Calculated properties

* L12 MnNi$_3$, (1 1 1)-oriented surface, film 4.0 angstroms in thickness: LDA DOS within ~0.2 eV of E$_F$ 1.354 states/eV per atom, spin polarisation near the Fermi level -36.55 %, largest local magnetic moment (spin contribution) 3.594 Bohr magnetons
* monoclinic Ge2 Mo1 Ru1 (space group No. 4): PBEsol DOS within ~0.2 eV of E$_F$ 0.653 states/eV per atom
* Ti2CN (space group P4/mmm), (110) surface, 10.6 Å film: PBEsol DOS within ~0.2 eV of E$_F$ 0.306 states/eV per atom
* orthorhombic Hf1 W1 (space group No. 65): LDA DOS within ~0.2 eV of E$_F$ 1.192 states/eV per atom, avg. Fermi velocity v$_F$ 5.024 10⁵ m/s